DFT results

DD-RSH-CAM run on alpha-trisilicon tetranitride, phosphorus interstitial defect (Pᵢ) (remark: a lower state may be missing; a charge may not be stable; an unsure finite-size correction; the carriers may be the host's own; this method missed its lab check) finished: charge-state transition level (−3/−5) referenced to the VBM = 7.13 eV, charge-state transition level (−3/−5) under the CBM = 0.12 eV
r2SCAN with HSE06 band edges run on IGZO (ZnInGaO₄) [No. 160], iron interstitial defect (Feᵢ) (remark: a lower state may be missing; less sure for a partly filled d or f shell; the host's gap may be too narrow) finished: charge-state transition level (+2/+1) referenced to the VBM = 2.91 eV, charge-state transition level (+2/+1) under the CBM = 0.12 eV
HSE run on tungstia (WO₃) [No. 14], germanium-for-tungsten substitution (Ge_W) (remark: the host's gap is unsure) finished: charge-state transition level (+3/+2) referenced to the VBM = 1.17 eV, charge-state transition level (+3/+2) under the CBM = 1.94 eV, charge-state transition level (+2/−2) referenced to the VBM = 1.43 eV, charge-state transition level (+2/−2) under the CBM = 1.68 eV
r2SCAN+rVV10 run on Ge substitutional at the W site of freestanding single-layer 2H-WSe₂ (remark: such values missed their lab check) finished: charge-state transition level (+1/0) referenced to the VBM = 0.01 eV, donor ionization energy (+1/0) = 1.69 eV, (+1/0) transition level referenced to vacuum = -5.34 eV, acceptor ionization energy (0/−1) = 0.90 eV, charge-state transition level (0/−1) under the CBM = 0.80 eV, (0/-1) transition level referenced to vacuum = -4.44 eV
HSE run on α-Al2O3 [R-3c], Ce on Al's site (remark: less sure for a partly filled d or f shell; a charge may not be stable; the carriers may be the host's own; the host's gap may be too narrow; not checked against measurements) finished: charge-state transition level (+2/+1) referenced to the VBM = 0.10 eV, charge-state transition level (+2/+1) under the CBM = 8.01 eV
HSE run on monoclinic HfO2 [P21/c], B on O's site, on the 4e site with 3 Hf + 1 O neighbours at a mean 2.19 Å (remark: an unsure finite-size correction; the host's gap may be too narrow) finished: charge-state transition level (+5/+3) referenced to the VBM = 3.07 eV, charge-state transition level (+5/+3) under the CBM = 2.61 eV
r2SCAN+rVV10 run on Si_ad on free-standing ML 2H-MoS₂ (remark: the carrier is lower when delocalised; such values missed their lab check) finished: acceptor ionization energy (0/−1) = 2.22 eV, charge-state transition level (0/−1) under the CBM = -0.45 eV, (0/-1) transition level referenced to vacuum = -3.94 eV
HSE run on aluminium antimonide (AlSb), tin-for-aluminum substitution (Sn_Al) (remark: spin-orbit coupling matters here, and is left out; a lower state may be missing; a charge may not be stable; this method missed its lab check) finished: charge-state transition level (+1/0) referenced to the VBM = 1.47 eV, donor ionization energy (+1/0) = 0.29 eV, acceptor ionization energy (0/−1) = 1.56 eV, charge-state transition level (0/−1) under the CBM = 0.19 eV
G0W0@r2SCAN + r2SCAN relaxation energies run on zinc-blende GeSi, sodium-for-germanium substitution (Na_Ge) (remark: not converged with the cell's size; not checked against measurements) finished: charge-state transition level (−1/−2) referenced to the VBM = 0.87 eV
HSE run on H on S's site in free-standing monolayer 1T-SnS2 (remark: such values missed their lab check) finished: charge-state transition level (+1/0) referenced to the VBM = 1.90 eV, donor ionization energy (+1/0) = 0.62 eV, (+1/0) transition level referenced to vacuum = -5.54 eV, acceptor ionization energy (0/−1) = 2.29 eV, charge-state transition level (0/−1) under the CBM = 0.23 eV, (0/-1) transition level referenced to vacuum = -5.15 eV
r2SCAN with HSE06 band edges run on InAl₇N₈ [No. 8], phosphorus interstitial defect (Pᵢ), ordered alloy (remark: a lower state may be missing; an unsure finite-size correction; the host's gap may be too narrow) finished: charge-state transition level (+3/+1) referenced to the VBM = 1.89 eV, charge-state transition level (+3/+1) under the CBM = 2.64 eV
HISS run on β-gallium sesquioxide [No. 12], tellurium-for-oxygen substitution (Te_O), 3-fold Ga-coordinated O site, mean distance 1.91 Å, total magnetic moment 1 μB for q = +5 and 0 μB for q = +4 (remark: it has rearranged away from the named sites; one charge is never the lowest (negative U); the same atoms are lower as another defect; an unsure charge correction; this method missed its lab check) finished: charge-state transition level (+5/+4) referenced to the VBM = 1.56 eV, charge-state transition level (+5/+4) under the CBM = 3.83 eV